Formula, Functional, Interfacial energy [J m-2]
Ir/AlAs(110) interface, r²SCAN, 0.645
LuSi/Si(111) interface, r²SCAN, 0.972
SrGe/Ge(111) interface, r²SCAN, 0.344
GdSi/GaP(100) interface, r²SCAN, -0.373